Compound, Symmetry, Method, Result, lab value
ErAgTe₂, P4̄2₁m, HSE06, ρ 7.53 g/cm3; energy relative to competing phases -8 meV per atom, "density 7.6 g/cm³ (tetragonal, AgGdTe2 type, single crystal, X-ray)"
strontium hexafluorosilicate, R3̄m, r2SCAN+U, ρ 4.10 g/cm3; energy relative to competing phases -106 meV per atom, -
WNi, P2₁/m, r2SCAN, ρ 15.43 g/cm3; energy relative to competing phases 107 meV per atom; cohesive energy E_c 6.25 eV per atom; DOS(E_F) 0.84 per eV per atom, -
Sc2AgIn, Fm-3m, r2SCAN, ρ 6.10 g/cm3; energy relative to competing phases 1 meV per atom; cohesive energy E_c 3.76 eV per atom; DOS(E_F) 0.61 per eV per atom, -